Computed values

formula  space group  system  functional  remark  result
TiSn2O4  P42/mbc  (111) surface, ending in O over O (out of SnO), Sn (out of SnO) and Sn, from the bulk band edges  HSE06 hybrid DFT  -  valence band maximum below the vacuum level 5.2 eV
V₁₃SrO₁₈  #1  Vac_V×, site 1a at 0.92 0.81 0.49, V-rich  r2SCAN+U  -  change in total magnetic moment 1 Bohr magnetons
CrSc₂F₈(111) surface  #12  terminated by F over F and F  r2SCAN+U  -  Cr magnetic moment (topmost sites, within atomic spheres) 3.04 Bohr magnetons
Wadsley–Roth VNb₉O₂₅(120) surface  -  terminated by O over O, O and O  r2SCAN meta-GGA  -  surface energy σ 1.1 J m⁻²
tetragonal strontium molybdate(VI)  -  V_Mo  r2SCAN with HSE06 band edges  -  N_unpaired (q = +2) 2; N_unpaired (q = +1) 1; N_unpaired (q = -1) 1; N_unpaired (q = -2) 0.00; N_unpaired (q = -3) 1; N_unpaired (q = -4) 0.00
CaGa2  P63/mmc  (10-10) surface, ending in half a plane of Ca over Ga  r2SCAN meta-GGA  -  average surface stress (fxx + fyy)/2 (positive in tension) 1.9 N/m
MgCa₂As₂  #36  C_As, site 4a at 0 0.18 0.75, in the growth that favours it most  r2SCAN+rVV10 with HSE06 band edges  further charges may be stable  formation energy at the VBM for charge state 0 2.14 eV; formation energy at the VBM for charge state -1 2.67 eV
BiGaIr2S6  P21/m  Mn on Ir's site, site 2e at 0.25 0.25 0.75  r2SCAN with HSE06 band edges  further charges may be stable  N_unpaired (q = 0) 4; N_unpaired (q = -1) 5